{"compound": "Ir4Rh4Ni", "space_group": "I4/mmm, No. 139", "method": "r2SCAN+rVV10", "density of states within about 0.2 eV of the Fermi level [states/eV per atom]": 1.185}
{"compound": "Au3Ag8", "space_group": "C2/m, No. 12", "system": "(100) surface plane, t_film = 13.1 Å", "method": "r²SCAN", "density of states within about 0.2 eV of the Fermi level [states/eV per atom]": 0.272}
{"compound": "Ni2CuAl3", "space_group": "P4/mmm, No. 123", "system": "(110) surface plane, t_film = 8.2 Å", "method": "LDA", "remark": "doubtful", "density of states within about 0.2 eV of the Fermi level [states/eV per atom]": 0.381}
{"compound": "FeTi2Si2", "space_group": "C2/m, No. 12", "method": "HSE06", "density of states within about 0.2 eV of the Fermi level [states/eV per atom]": 0.294}
{"compound": "CrAl", "space_group": "P4/nmm, No. 129", "system": "(110) surface plane, t_film = 12.6 Å", "method": "HSEsol", "density of states within about 0.2 eV of the Fermi level [states/eV per atom]": 0.382}
{"compound": "Y2IrNi", "space_group": "Fm-3m, No. 225", "method": "HSE06", "density of states within about 0.2 eV of the Fermi level [states/eV per atom]": 0.422, "mean Fermi velocity [10⁵ m/s]": 7.565}
{"compound": "Sr2IrN2", "space_group": "I4/mmm, No. 139", "system": "(001) surface plane, t_film = 18.6 Å", "method": "HSE06", "density of states within about 0.2 eV of the Fermi level [states/eV per atom]": 0.593}
{"compound": "RuIr2Si2", "space_group": "P-3m1, No. 164", "method": "r²SCAN", "density of states within about 0.2 eV of the Fermi level [states/eV per atom]": 0.508}
{"compound": "Y2ZrSb3", "space_group": "I4/mmm, No. 139", "system": "(001) surface plane, t_film = 9.0 Å", "method": "LDA", "density of states within about 0.2 eV of the Fermi level [states/eV per atom]": 0.384}
{"compound": "Ti3Ru", "space_group": "Cmcm, No. 63", "system": "(010) surface plane, t_film = 4.4 Å", "method": "HSE06", "density of states within about 0.2 eV of the Fermi level [states/eV per atom]": 0.849}
{"compound": "Rh8Cu", "space_group": "I4/mmm, No. 139", "system": "(110) surface plane, t_film = 11.3 Å", "method": "HSEsol", "density of states within about 0.2 eV of the Fermi level [states/eV per atom]": 0.962}
{"compound": "Pd2AuAg2In2", "space_group": "C2/m, No. 12", "method": "optPBE-vdW", "density of states within about 0.2 eV of the Fermi level [states/eV per atom]": 0.325}
{"compound": "Co2NiCu", "space_group": "P3m1, No. 156", "system": "(11-20) surface plane, t_film = 4.9 Å", "method": "PBEsol", "density of states within about 0.2 eV of the Fermi level [states/eV per atom]": 1.046, "spin polarisation near the Fermi level [%]": -70.71, "largest spin moment on one atom [μB]": 1.924}
{"compound": "MoPt", "space_group": "P4/mmm, No. 123", "system": "(101) surface plane, t_film = 6.8 Å", "method": "r2SCAN+SOC", "density of states within about 0.2 eV of the Fermi level [states/eV per atom]": 1.068}
{"compound": "MnRuNiAl", "space_group": "F-43m, No. 216", "method": "r²SCAN", "density of states within about 0.2 eV of the Fermi level [states/eV per atom]": 0.395, "mean Fermi velocity [10⁵ m/s]": 1.972, "spin polarisation near the Fermi level [%]": 76.43, "largest spin moment on one atom [μB]": 3.484}
{"compound": "Sc3FeGa3Sn2", "space_group": "P-62m, No. 189", "system": "(10-10) surface plane, t_film = 12.0 Å", "method": "r2SCAN+rVV10", "density of states within about 0.2 eV of the Fermi level [states/eV per atom]": 0.489}
{"compound": "Hf2Sn", "space_group": "I4/mmm", "method": "r²SCAN", "density of states within about 0.2 eV of the Fermi level [states/eV per atom]": 0.456, "mean Fermi velocity [10⁵ m/s]": 3.523}
{"compound": "Pt2CuIn", "space_group": "I4/mmm, No. 139", "system": "(100) surface plane, t_film = 8.1 Å", "method": "r²SCAN", "density of states within about 0.2 eV of the Fermi level [states/eV per atom]": 0.402}
{"compound": "VCr2", "space_group": "I4/mmm, No. 139", "system": "(001) surface plane, t_film = 12.9 Å", "method": "LDA", "density of states within about 0.2 eV of the Fermi level [states/eV per atom]": 0.712, "spin polarisation near the Fermi level [%]": 2.25, "largest spin moment on one atom [μB]": 1.889}
{"compound": "WRhPt3Ni", "space_group": "Cmcm, No. 63", "system": "(110) surface plane, t_film = 8.1 Å", "method": "r²SCAN", "density of states within about 0.2 eV of the Fermi level [states/eV per atom]": 0.957, "spin polarisation near the Fermi level [%]": -16.90, "largest spin moment on one atom [μB]": 0.977}
{"compound": "LaAu2GaSn", "space_group": "P4/nmm", "system": "(100) surface, 9.1 Å film", "method": "HSE06", "density of states within about 0.2 eV of the Fermi level [states/eV per atom]": 0.467}
{"compound": "Pt4Ni5", "space_group": "C2/m, No. 12", "system": "(110) surface plane, t_film = 10.0 Å", "method": "PBEsol", "density of states within about 0.2 eV of the Fermi level [states/eV per atom]": 1.551, "spin polarisation near the Fermi level [%]": -62.07, "largest spin moment on one atom [μB]": 0.863}
{"compound": "Ti2Cr", "space_group": "I4/mmm, No. 139", "system": "(101) surface plane, t_film = 5.8 Å", "method": "PBEsol", "density of states within about 0.2 eV of the Fermi level [states/eV per atom]": 1.412}
{"compound": "ZrTaAg", "space_group": "P4/nmm", "system": "(100) surface, 8.5 Å film", "method": "TASK", "density of states within about 0.2 eV of the Fermi level [states/eV per atom]": 0.796}
{"compound": "BaNiGe2", "space_group": "R-3m, No. 166", "system": "(11-20) surface plane, t_film = 6.1 Å", "method": "r2SCAN+rVV10", "density of states within about 0.2 eV of the Fermi level [states/eV per atom]": 0.621}
{"compound": "ScGeO", "system": "(100) surface slab, approximately 7 Å thick, indexed in the unit cell of the ordered structure", "method": "PBEsol", "density of states within about 0.2 eV of the Fermi level [states/eV per atom]": 0.451}
{"compound": "RhZnSb", "space_group": "F-43m, No. 216", "system": "(110) surface plane, t_film = 8.6 Å", "method": "r²SCAN", "density of states within about 0.2 eV of the Fermi level [states/eV per atom]": 0.567}
{"compound": "Zr6N2O", "space_group": "Pnnm, No. 58", "system": "(001) surface plane, t_film = 19.5 Å", "method": "r²SCAN", "density of states within about 0.2 eV of the Fermi level [states/eV per atom]": 0.611}
{"compound": "WMoCr", "space_group": "P4/nmm", "system": "(100) surface, 6.1 Å film", "method": "mBEEF", "density of states within about 0.2 eV of the Fermi level [states/eV per atom]": 1.071}
{"compound": "phi-AgIn2", "space_group": "I4/mcm", "system": "(100) surface, 13.6 Å film", "method": "r2SCAN+SOC", "density of states within about 0.2 eV of the Fermi level [states/eV per atom]": 0.423}
{"compound": "MgMnAu2", "space_group": "Fm-3m", "system": "(110) surface, 4.5 Å film", "method": "PBEsol", "density of states within about 0.2 eV of the Fermi level [states/eV per atom]": 0.614, "spin polarisation near the Fermi level [%]": -45.25}
{"compound": "Hf2ZrCo3", "space_group": "P4/mmm, No. 123", "system": "(110) surface plane, t_film = 6.6 Å", "method": "HSE12s", "density of states within about 0.2 eV of the Fermi level [states/eV per atom]": 0.524, "spin polarisation near the Fermi level [%]": -18.53, "largest spin moment on one atom [μB]": 1.868}